First-principles data

non-crystalline In–Ga–Zn oxide with [In]:[Ga]:[Zn] = 5:1:6, Zn atom (bonded to 4 O; 2.40 Å from the defect) at interstitial H (charge -1; as a hydroxyl; nearest metals Zn at 2.2 Å, Zn at 2.4 Å, In at 2.5 Å, Zn at 2.7 Å and In at 2.7 Å) by DFT-r2SCAN (remark: not checked against measurements; a learned potential made the glass; it may ionize in a larger cell; metals trap two of the electrons, and in HSE06 such forms are almost never as stable as charge +1; without the cell's charged background, about 0.2 eV higher per unit of positive charge; with the core hole its sign may differ) -> initial-state contribution to the Zn 1s binding energy shift from the average over Zn atoms in the defect-free film -0.19 eV, initial-state contribution to the Zn 1s binding energy shift, referenced to the same atom with no defect present -0.11 eV
amorphous indium-zinc oxide (2:1 In:Zn), Zn atom (bonded to 4 O; 3.13 Å from the defect) at an O vacancy holding one H (charge +1; as H on metal; the missing O was bonded to 3 In and 1 Zn; nearest metals In at 2.0 Å, Zn at 2.2 Å, In at 2.2 Å, In at 2.7 Å and Zn at 3.3 Å) by DFT-r2SCAN (remark: not checked against measurements; a learned potential made the glass; without the cell's charged background, about 0.2 eV higher per unit of positive charge; with the core hole its sign may differ) -> initial-state contribution to the Zn 1s binding energy shift from the average over Zn atoms in the defect-free film -0.23 eV, initial-state contribution to the Zn 1s binding energy shift, referenced to the same atom with no defect present 0.00 eV
amorphous Ga-Zn oxide (Ga:Zn = 5:1), Zn atom (bonded to 4 O; 3.60 Å from the defect) at interstitial H (charge -1; as H on metal; nearest metals Ga at 1.5 Å, Zn at 2.2 Å, Ga at 2.7 Å, Ga at 3.0 Å and Ga at 3.3 Å) by DFT-r2SCAN (remark: not checked against measurements; a learned potential made the glass; usually not the lowest form at this charge; includes a lasting rearrangement of the glass; without the cell's charged background, about 0.2 eV higher per unit of positive charge; with the core hole its sign may differ) -> initial-state contribution to the Zn 1s binding energy shift from the average over Zn atoms in the defect-free film -0.57 eV, initial-state contribution to the Zn 1s binding energy shift, referenced to the same atom with no defect present -0.08 eV
amorphous indium-zinc oxide (1:5 In:Zn), Zn atom (bonded to 6 O; to 5 O without the defect; 2.76 Å from the defect) at interstitial H (charge -1; as a hydroxyl; nearest metals Zn at 2.4 Å, Zn at 2.5 Å, Zn at 2.7 Å, Zn at 2.8 Å and Zn at 2.8 Å) by DFT-r2SCAN (remark: not checked against measurements; a learned potential made the glass; it may ionize in a larger cell; metals trap two of the electrons, and in HSE06 such forms are almost never as stable as charge +1; without the cell's charged background, about 0.2 eV higher per unit of positive charge; with the core hole its sign may differ) -> initial-state contribution to the Zn 1s binding energy shift from the average over Zn atoms in the defect-free film -0.23 eV, initial-state contribution to the Zn 1s binding energy shift, referenced to the same atom with no defect present -0.13 eV
amorphous indium-zinc oxide (1:2 In:Zn), Zn atom (bonded to 4 O; 3.76 Å from the defect) at an O vacancy (charge +2; the missing O was bonded to 1 In and 3 Zn; nearest metals Zn at 1.9 Å, Zn at 2.3 Å, In at 2.3 Å, Zn at 2.6 Å and Zn at 2.9 Å) by DFT-r2SCAN (remark: not checked against measurements; a learned potential made the glass; without the cell's charged background, about 0.2 eV higher per unit of positive charge; with the core hole its sign may differ) -> initial-state contribution to the Zn 1s binding energy shift from the average over Zn atoms in the defect-free film -0.14 eV, initial-state contribution to the Zn 1s binding energy shift, referenced to the same atom with no defect present 0.09 eV
amorphous indium-zinc oxide (1:1 In:Zn), Zn atom (neighbours O at 1.87, 1.87 and 1.93 Å; nearest metal In at 3.04 Å; 2.4 Å from the defect) at an O vacancy (charge +2; the missing O was bonded to 2 In and 2 Zn; nearest metals Zn at 2.4 Å, In at 2.5 Å, Zn at 2.7 Å, In at 2.8 Å and Zn at 2.9 Å) by DFT-r2SCAN (remark: not checked against measurements; a learned potential made the glass; without the cell's charged background, about 0.2 eV higher per unit of positive charge; with the core hole its sign may differ) -> initial-state contribution to the Zn 1s binding energy shift from the average over Zn atoms in the defect-free film 1.05 eV, initial-state contribution to the Zn 1s binding energy shift, referenced to the same atom with no defect present 1.05 eV
non-crystalline In–Ga–Zn oxide with [In]:[Ga]:[Zn] = 1:1:4, Zn atom (bonded to 4 O; 3.41 Å from the defect) at interstitial H (charge -1; as H on metal; nearest metals Zn at 1.6 Å, Zn at 1.8 Å, Zn at 2.7 Å, Zn at 3.0 Å and Ga at 3.1 Å) by DFT-r2SCAN (remark: not checked against measurements; a learned potential made the glass; usually not the lowest form at this charge; without the cell's charged background, about 0.2 eV higher per unit of positive charge; with the core hole its sign may differ) -> initial-state contribution to the Zn 1s binding energy shift from the average over Zn atoms in the defect-free film -0.17 eV, initial-state contribution to the Zn 1s binding energy shift, referenced to the same atom with no defect present 0.02 eV
amorphous In-Zn oxide (In:Zn = 1:3), Zn atom (bonded to 3 O; to 4 O without the defect; 1.80 Å from the defect) at an O vacancy holding one H (charge -1; as H on metal; the missing O was bonded to 3 In and 1 Zn; nearest metals Zn at 1.8 Å, In at 1.9 Å, Zn at 2.0 Å, In at 2.8 Å and In at 3.7 Å) by DFT-r2SCAN (remark: not checked against measurements; a learned potential made the glass; it may ionize in a larger cell; metals trap two of the electrons, and in HSE06 such forms are almost never as stable as charge +1; includes a lasting rearrangement of the glass; without the cell's charged background, about 0.2 eV higher per unit of positive charge; with the core hole its sign may differ) -> initial-state contribution to the Zn 1s binding energy shift from the average over Zn atoms in the defect-free film 0.68 eV, initial-state contribution to the Zn 1s binding energy shift, referenced to the same atom with no defect present 0.80 eV